Simulation summary

crystal & symmetry & system & theory & remark & result & observed \\
\hline
W₂MoO₇ & P2₁/c, monoclinic & - & r²SCAN+U+rVV10 & - & largest atomic moment 1.69 μB; magnetisation 0.40 T; size of the spin polarisation at Fermi level 99 %; lead of parallel spins over the best other order 25 meV per magnetic atom & - \\
Cu₂SiO₄ & P4₂/nnm, tetragonal & - & r²SCAN+U+rVV10 & - & lead of the best altermagnetic order over the best other -2.0 meV per magnetic atom & - \\
Cr₃Mn₃In₂ & P4̄m2, tetragonal & - & r2SCAN & - & formation energy 0.02 eV per atom & - \\
Sn₂PO₄ & C2, monoclinic & - & r²SCAN+rVV10 & - & formation energy -1.77 eV per atom & - \\
Sr2LaTaO6 & P21 & - & r2SCAN & - & formation energy -3.38 eV per atom & - \\
Pr₈Ru₄O₁₉ & P4̄, tetragonal & - & r2SCAN & 4f moments left out & largest atomic moment 1.74 μB; magnetisation 0.00 T; lead of parallel spins over the best other order -65 meV per magnetic atom & - \\
Ti₇Tc₃O₂₀ & I4₁md, tetragonal & transition: Néel & HSE06 fit to orders & - & mean-field Néel temperature by the fit to orders in HSE06 188 K; Curie-Weiss temperature by the fit to orders in HSE06 -275 K & - \\
Ni₂Al₆O₁₁ & P1̄, triclinic & - & r²SCAN+U & - & bulk modulus 217 GPa & - \\
LiCoPO4 & Cc & - & HSE06 & - & formation energy -2.25 eV per atom & - \\
Sr₄Ru₂TeO₁₂ & C2/m, monoclinic & - & r2SCAN & - & volume 12.9 Å³ per atom & - \\
MnCu₇Al₂Si₂ & P2/c, monoclinic & - & r2SCAN & - & largest atomic moment 3.74 μB; magnetisation 0.00 T; size of the spin polarisation at Fermi level 0.00 %; lead of parallel spins over the best other order -180 meV per magnetic atom & - \\
Cu2SiTe3 & Imm2 & - & r²SCAN+rVV10 & - & density 5.81 g/cm³; cohesive energy 3.52 eV/atom; states at Fermi level 0.119 per eV per atom & Cu2SiTe3 (phase not stated): density = 5.47 g/cm³ \\